Computed values

Compound & Case & Functional & Remark & Minimum energy thermochemically required for the reaction at 0 K [eV] \\
\hline
the gas-phase dissociative ionization e⁻ + SiCl2(C2H4) → SiCl(C2H4)⁺ (rearranged) + Cl + 2 e⁻ & - & r2SCAN-D4//ωB97X-D3(BJ) & not checked against measurements & 12.00 \\
gas-phase DEA reaction TaO$_2$Br + e⁻ → TaOBr + O⁻ & - & r2SCAN-D4//ωB97X-D3(BJ) & not checked against measurements; a ground state's spin is unsure & 5.56 \\
gas-phase ion-pair formation e⁻ + Me2NNH2 → CH3NNH2⁺ + CH3⁻ + e⁻ & parent molecule: 1,1-dimethylhydrazine & B2GP-PLYP-D3(BJ)//ωB97X-D3(BJ) & not checked against measurements & 9.66 \\
the gas-phase dissociative electron attachment e⁻ + SiCl4(PMe3) → SiCl3(PMe3) + Cl⁻ & - & r2SCAN-D4//ωB97X-D3(BJ) & not checked against measurements & 0.46 \\